We ran PET-OMat-S (machine-learned potential) on a neutral yttrium monovacancy (V_Y) (site 2 of 3) in Y₅CN₄ (space group #166) (30-atom cell, from the pure elements) and found that its formation energy E_f is 7.4 eV.